First-principles data

LDA predicts that a sheet of B2CTe (space group R3m) (layer count 2) has a density of states N(E) averaged over approximately EF ± 0.2 eV of 0.252 states/eV per atom.

PBEsol predicts that a (110) film of Co (thickness of about 9 Å, with substitution of the outermost Co by Fe) has a density of states N(E) averaged over approximately EF ± 0.2 eV of 1.067 states/eV per atom, a spin polarization near the Fermi level of -71.17 % and a largest local spin magnetic moment μ_spin of 2.854 μ_B.

LDA predicts that the (010) surface of orthorhombic Cu2GeSe3 (space group Imm2) (11.9 Å film) (remark: doubtful) has a density of states N(E) averaged over approximately EF ± 0.2 eV of 0.159 states/eV per atom.

r²SCAN predicts that the (101) surface of PtCuAl4 (space group P4/mmm) (10.1 Å film) has a density of states N(E) averaged over approximately EF ± 0.2 eV of 0.373 states/eV per atom.

SCAN predicts that BGaSb2 (space group P3m1) has a density of states N(E) averaged over approximately EF ± 0.2 eV of 0.076 states/eV per atom.

PBEsol gives CuLiPd2(110) surface (space group Fm-3m) (10.6 Å thin film) (remark: doubtful) a density of states N(E) averaged over approximately EF ± 0.2 eV of 0.546 states/eV per atom.

PBEsol predicts that As2ScY(110) surface (space group P4/mmm) (8.4 Å thin film) (remark: doubtful) has a density of states N(E) averaged over approximately EF ± 0.2 eV of 0.096 states/eV per atom.

PBEsol gives CNTi2 (space group R-3m) a density of states N(E) averaged over approximately EF ± 0.2 eV of 0.322 states/eV per atom and an avg. Fermi velocity vF of 6.147 10⁵ m/s.

PBE gives CInNZr(110) surface (space group P4/mmm) (9.3 Å thin film) a density of states N(E) averaged over approximately EF ± 0.2 eV of 0.214 states/eV per atom.

optB86b-vdW predicts that S2Se2SnTa (space group Pm) has a density of states N(E) averaged over approximately EF ± 0.2 eV of 0.416 states/eV per atom.

LDA gives Ge2Pd6Si(10-10) surface (space group P-62m) (5.8 Å thin film) a density of states N(E) averaged over approximately EF ± 0.2 eV of 0.369 states/eV per atom.

PBE+D3(BJ) predicts that a sheet of MoSeTe (space group Pmn21) (1L) has a density of states N(E) averaged over approximately EF ± 0.2 eV of 0.233 states/eV per atom.

PBEsol gives GeIrPd(100) surface (space group P4/nmm) (3.9 Å thin film) a density of states N(E) averaged over approximately EF ± 0.2 eV of 0.940 states/eV per atom.

PBEsol gives AgCuNiSn(100) surface (space group Pmn21) (4.3 Å thin film) a density of states N(E) averaged over approximately EF ± 0.2 eV of 0.638 states/eV per atom.

revPBE predicts that Ge2MoSi2W(010) surface (space group Amm2) (4.6 Å thin film) has a density of states N(E) averaged over approximately EF ± 0.2 eV of 0.691 states/eV per atom.

PBEsol gives CuTi(11-20) surface (space group P-6m2) (4.1 Å thin film) a density of states N(E) averaged over approximately EF ± 0.2 eV of 1.346 states/eV per atom.

PBEsol gives Al2C2TiW3 (space group P3m1) a density of states N(E) averaged over approximately EF ± 0.2 eV of 0.406 states/eV per atom, a VRH shear modulus G of 122.3 GPa, a Young's modulus (Voigt–Reuss–Hill average) of 304.8 GPa, a C11 of 332.9 GPa, a C12 of 82.08 GPa and a C13 of 159.8 GPa.

PBEsol predicts that the (11-20) surface of NiAs-type PtBi (space group P63/mmc) (8.7 Å film) has a density of states N(E) averaged over approximately EF ± 0.2 eV of 0.525 states/eV per atom.

PBEsol gives CoGe2NiSi2 (space group R-3m) a density of states N(E) averaged over approximately EF ± 0.2 eV of 0.203 states/eV per atom.

PBE predicts that GeLi2Zn(110) surface (space group F-43m) (4.3 Å thin film) (remark: doubtful) has a density of states N(E) averaged over approximately EF ± 0.2 eV of 0.125 states/eV per atom.

When FeTe (P4/nmm) is measured, the ordered moment is 2 μB (for Fe). LDA gives tetragonal FeTe (space group P4/nmm) a density of states N(E) averaged over approximately EF ± 0.2 eV of 0.874 states/eV per atom, an avg. Fermi velocity vF of 2.576 10⁵ m/s, a spin polarization near the Fermi level of -6.62 % and a largest local spin magnetic moment μ_spin of 1.866 μ_B.

optB88-vdW predicts that CdCoIrSi(110) surface (space group P4mm) (4.0 Å thin film) has a density of states N(E) averaged over approximately EF ± 0.2 eV of 1.133 states/eV per atom, a spin polarization near the Fermi level of -44.07 % and a largest local spin magnetic moment μ_spin of 1.270 μ_B.

PBEsol gives ordered Hf0.6Zr0.4N (space group Immm) a density of states N(E) averaged over approximately EF ± 0.2 eV of 0.295 states/eV per atom, a VRH shear modulus G of 166.1 GPa, a Young's modulus (Voigt–Reuss–Hill average) of 416.6 GPa, a Poisson's ratio (Voigt–Reuss–Hill average) of 0.254, a polycrystalline longitudinal elastic wave velocity vl of 6.661 km s⁻¹ and an aggregate shear-wave velocity VS of 3.823 km s⁻¹.

LDA predicts that Al4TaTi(010) surface (space group Amm2) (7.8 Å thin film) has a density of states N(E) averaged over approximately EF ± 0.2 eV of 0.516 states/eV per atom.